DFT results

r²SCAN gives monoclinic PuAgSr$_{2}$O$_{6}$ (space group C2/m, monoclinic) a b-axis hole mass m$_{h}$,b of 2.6 m₀ and a m$_{h}$ at 2° to [001] of 5.5 m₀.
r²SCAN predicts that tetragonal AuCsC$_{2}$ (space group P4/mmm, tetragonal) has an effective hole mass parallel to the ab plane of 3.0 m₀ and an effective mass of holes in the c direction of 0.27 m₀.
r²SCAN gives monoclinic In$_{2}$Ba$_{2}$O$_{5}$ (space group C2/m, monoclinic) a b-axis hole mass m$_{h}$,b of 1.6 m₀, a m$_{h}$* (∥ a) of 3.2 m₀ and an out-of-plane hole effective mass (⊥ ab) of 9.8 m₀.
r²SCAN predicts that orthorhombic LiSb$_{3}$O$_{4}$Br$_{2}$ (space group Amm2, orthorhombic) has a b-axis hole mass m$_{h}$,b of 0.64 m₀, a m$_{h}$* (∥ a) of 1.0 m₀ and an effective mass of holes in the c direction of 3.0 m₀.
r2SCAN+rVV10 gives monoclinic In$_{2}$Ag$_{2}$Se$_{3}$S (space group C2, monoclinic) a m$_{h}$* (∥ a) of 0.30 m₀, a b-axis hole mass m$_{h}$,b of 0.86 m₀ and an out-of-plane hole effective mass (⊥ ab) of 1.2 m₀.
r²SCAN gives SrZnPoO (space group P63mc) an effective hole mass parallel to the ab plane of 0.43 m₀ and an effective mass of holes in the c direction of 6.0 m₀.
r2SCAN+U+rVV10 predicts that trigonal Ti$_{3}$TeCl$_{7}$ (space group P3m1, trigonal) has an effective hole mass parallel to the ab plane of 3.3 m₀ and an effective mass of holes in the c direction of 6.8 m₀.
r2SCAN+rVV10 gives triclinic C$_{3}$H$_{12}$N$_{12}$O$_{3}$ (space group P$\bar{1}$, triclinic) a m$_{h}$ at 24° to [100] of 10 m₀ and a hole eff. mass (6° from [101]) of 16 m₀.
r²SCAN gives Hg2PO3F (space group Ibam) a b-axis hole mass m$_{h}$,b of 0.37 m₀, an effective mass of holes in the c direction of 0.73 m₀ and a m$_{h}$* (∥ a) of 1.2 m₀.
r²SCAN gives Y2GeTaN5 (space group Cmc21) an effective mass of holes in the c direction of 0.58 m₀, a m$_{h}$* (∥ a) of 0.83 m₀ and a b-axis hole mass m$_{h}$,b of 1.8 m₀.
r2SCAN+rVV10 gives C18H10Cl2N2O2 (space group P-1) a m$_{h}$* (20° from b*) of 1.7 m₀, a m$_{h}$ at 12° to [100] of 3.2 m₀ and a hole effective mass at 6° from the normal to the ab plane of 8.1 m₀.
r²SCAN predicts that ZnS (space group P3m1) has an effective hole mass parallel to the ab plane of 1.0 m₀ and an effective mass of holes in the c direction of 2.1 m₀. Experimentally, ZnS (wurtzite, P63mc) has a hole mass of 1.4 m_e (along c, A valence band). Experimentally, ZnS (α, P63mc) has a hole mass of 0.5 m_e (in the basal plane).
r²SCAN gives monoclinic GdVO$_{8}$Se$_{2}$ (space group P2$_{1}$/m, monoclinic) a b-axis hole mass m$_{h}$,b of 0.61 m₀ and a m$_{h}$* (∥ a) of 1.0 m₀.
r2SCAN+rVV10 predicts that trigonal Pb$_{2}$BrCl$_{3}$ (space group P3m1, trigonal) has an effective hole mass parallel to the ab plane of 1.8 m₀.
r²SCAN gives trigonal GaTbTeO$_{6}$ (space group P312, trigonal) an effective hole mass parallel to the ab plane of 7.4 m₀ and an effective mass of holes in the c direction of 3.7 m₀.
r²SCAN gives RbCuCl2F (space group I4/mcm) an effective hole mass parallel to the ab plane of 1.0 m₀ and an effective mass of holes in the c direction of 2.2 m₀.